DFT results

Compound & System & Method & Remark & Result \\
\hline
Mo on the Al sublattice at the Σ5 (210)[001] symmetric tilt GB of Cu3Au-type Al3Sc & substitutional at an Al site 3.9 Å from the GB plane, one solute per 1.12 nm² & DFT (r2SCAN) & not checked against measurements & E_seg relative to a substitutional site in bulk Al3Sc (negative if bound) -0.37 eV \\
dissociation of adsorbed CH2N into adsorbed CH2 and N on Ru(10-11) & - & rev-vdW-DF2 & - & length of the breaking C-N bond in the transition state 2.05 angstrom; rigid-slab imaginary frequency at the first-order saddle point, given as a positive number 479 cm⁻¹; net atomic Bader charges summed over the adsorbate in the transition state -0.95 e; zero-point energy contribution to the forward activation barrier -0.15 eV \\
hydrogenated amorphous SiCN with 39 atomic percent hydrogen (simulated as Si36N22C28H54) & reaction Si-N + HF → Si-F + H-N of one molecule with one Si-N bond, at one 1.72 Å bond picked as typical, with the attacked Si bonded to 3 N and 1 C, and the leaving N to 1 H and 2 Si at angles of 118° and 128° to the bond, with the molecule beside it, before it reacts & r²SCAN+rVV10 & the glass is a bond-switching model & d(Si–N) between the attacked and leaving atoms 1.73 angstrom; d(Si–F) between the attacked atom and the F from the molecule 5.68 angstrom; separation of the migrating hydrogen from the molecule-derived fluorine 0.96 angstrom; distance between the leaving N and the transferred H 3.46 angstrom \\
AlN & C interstitial defect, charge state -2, free-carrier scattering neglected, directionally averaged & HSE06 (partly with r²SCAN force constants) + T-matrix and Boltzmann transport & the same calculation in r2SCAN missed its lab check on dopants that give free carriers; the defect's scattering is probably a little low; from a small supercell, whose images affect the defect strongly & κph (T = 300 K, n_def = 1 × 10¹⁷ cm⁻³) 339 W/(m·K); phononic thermal conductivity at 300 K with 1 × 10¹⁸ defects per cubic centimeter 331 W/(m·K); κph (T = 300 K, n_def = 1 × 10¹⁹ cm⁻³) 276 W/(m·K); phonon thermal conductivity at 300 K and a defect density of 1 × 10²⁰ cm⁻³ 139 W/(m·K); 300 K lattice thermal conductivity at a defect density of 1E21 cm-3 44.4 W/(m·K) \\